{"compound": "LaY2LuO6", "space_group": "P3m1", "system": "(11-20) surface, 3.7 Å film", "method": "HSE06@PBE", "conduction band minimum below the vacuum level [eV]": 1.45}
{"compound": "trigonal Al2 Ga1 P3 (11-20) surface", "space_group": "P3m1", "system": "film 3.9 angstroms in thickness", "method": "MS2", "valence band maximum below the vacuum level [eV]": 6.18}
{"compound": "HfTiGe2", "space_group": "Amm2", "method": "PET-OMat-S (machine-learned potential)", "bulk modulus [GPa]": 116}
{"compound": "rhombohedral C1 Cd1 Si1 Te1", "space_group": "R3m", "method": "PET-OMat-S (machine-learned potential)", "remark": "without LO-TO splitting", "highest optical phonon frequency at Γ [cm⁻¹]": 863}
{"compound": "hexagonal Hg1 K1 Sb1 (11-20) surface", "space_group": "P6_3/mmc", "system": "film 9.6 angstroms in thickness", "method": "PBE", "valence band maximum below the vacuum level [eV]": 3.91}
{"compound": "bulk Janus 3R-MoSSe", "system": "nanosheet, 1L", "method": "PBE+D3(BJ)", "remark": "doubtful", "valence band maximum below the vacuum level [eV]": 5.24}
{"compound": "tetragonal ordered RbCl0.5I0.5 (110) surface", "space_group": "P4/mmm", "system": "film 8.8 angstroms in thickness", "method": "HSE06@PBE", "conduction band minimum below the vacuum level [eV]": 1.45}
{"compound": "orthorhombic Si4 Ta1 Ti1", "space_group": "Amm2", "system": "neutral vacancy on the Si sublattice (V_Si) (site 2 of 4), vs. pure elements, 30 atoms/cell", "method": "PBE", "remark": "doubtful: it includes the strain energy of another functional's geometry", "formation energy [eV]": -0.54}
{"compound": "rhombohedral Ge2 N8 Si3 Zr1", "space_group": "R-3m", "method": "PET-OMat-S (machine-learned potential)", "ΘD (elastic) [K]": 855.7}
{"compound": "L10 NiFe (110) surface", "space_group": "P4/mmm", "system": "film 7.1 angstroms in thickness", "method": "PBE", "maximum local spin moment [Bohr magnetons]": 2.977}
{"compound": "GaAlNAs", "space_group": "P3m1", "system": "(11-20) surface, 5.3 Å film", "method": "PBEsol", "conduction band minimum below the vacuum level [eV]": 4.20}
{"compound": "B3 AlSb (110) surface", "system": "film 13.1 angstroms in thickness", "method": "PBE", "valence band maximum below the vacuum level [eV]": 4.66, "observed": "ionisation energy = 5.22 eV (single crystal, (110) face, 2e+17 carriers per cm³, 300 K, p-type, photoemission threshold)"}
{"compound": "PdNi", "space_group": "R-3m", "system": "(10-10) surface, 3.8 Å film", "method": "LDA", "magnetic moment per atom [μ_B/atom]": 0.58}
{"compound": "orthorhombic PdGe (001) surface", "system": "film 6.3 angstroms in thickness", "method": "PBE", "density of states within about 0.2 eV of the Fermi energy [states/eV per atom]": 0.517}
{"compound": "rhombohedral Cd1 P1 Se3", "space_group": "R-3", "system": "S substituting for P (S_P), 12.5% S doping", "method": "HSE06", "remark": "doubtful", "computed largest gap near EF [eV]": 0.906, "observed": "undoped Cd1 P1 Se3 (rhombohedral, R-3): band gap = 2.28 eV"}
{"compound": "trigonal S1 Se1 Ti1", "space_group": "P-3m1", "method": "LDA", "remark": "doubtful", "density of states within about 0.4 eV of the Fermi energy [states/eV per atom]": 0.329}